Simulation summary

formula & space group & system & method & remark & result \\
\hline
NbLiSe3 & R3c & - & DFT-r2SCAN & - & volume 22.5 Å³/atom \\
Hg3Zn2Te5 & I-4m2 & +1.2% uniaxial strain along [001] & PET-OMAD-S+D3(BJ) (machine-learned potential) & - & volume 30.7 Å³/atom \\
IrRu2Si3 & P4/mmm & - & DFT-r2SCAN & - & volume 12.7 Å³/atom \\
Ba2OsBiO6 & R-3 & at 6 GPa & DFT-r2SCAN & not the ground state & lowest optical phonon at the zone centre (negative if imaginary) 42.76 cm⁻¹ \\
SnAg2MgSe4 & P-42m & [001] axis strained uniaxially by -3% & DFT-HSE06 & - & calculated smallest direct gap 0.969 eV; energy relative to the unstrained cell 2.134 meV/atom; uniaxial stress, positive in tension -0.795 GPa \\
Zn2SnCdTe4 & I-4 & +1.5% uniaxial deformation along [001], cell otherwise fixed & evGW@r²SCAN & - & calculated band gap 1.21 eV \\
Mg4TeSe3 & Pm-3m & biaxially strained by +2% in the (111) plane, cell otherwise fixed & DFT-HSE06 & - & mean distance to the nearest neighbour 2.836 Å; shortest distance from Mg to its first shell of neighbours 2.836 Å; longest distance from Mg to its first shell of neighbours 2.836 Å \\
Ba2SrCaO4 & P2/m & - & DFT-r2SCAN & - & lowest optical phonon at the zone centre (negative if imaginary) 63.16 cm⁻¹ \\